DFT results

With ωB97M-V/SMD//B3LYP-D4 with no outer waters, we obtain for [Al(C2O4)2(H2O)2]⁻ in aqueous solution (octahedral, singlet, ligand bound by 4 carboxyl O; ligand, in any protonation state: oxalate) a min. WBI, Al–O(ligand carboxyl) of 0.39, a WBI_max for Al–O(carboxyl) of 0.41 and a WBI(Al–OH₂) of 0.33.